MgSnAsP [Cc, no. 9], (001) face; r²SCAN; surface energy 0.8 J/m^2
double perovskite Sr2AlTaO6 [Fm-3m], (100) surface; r²SCAN; surface energy 1.4 J/m^2
Cu16GaAl15Se16S16 [C2], (201) surface; r²SCAN; surface energy 0.5 J/m^2
Sc<sub>2</sub>InS [P6<sub>3</sub>/mmc, no. 194], (10-12) face; r2SCAN+rVV10; surface energy 1.3 J/m^2
NiBi3 [Pnma], (100) surface, no spin; r2SCAN+rVV10; surface energy 0.4 J/m^2
CaMo2O4 [Fd-3m], (210) surface; r2SCAN+U; surface energy 1.6 J/m^2
AgCu2SbTe4 [I-42m], (114) surface; r²SCAN; surface energy 0.3 J/m^2
CaFeF<sub>5</sub> [P2<sub>1</sub>/c, no. 14], (001) face; r2SCAN+U; surface energy 0.5 J/m^2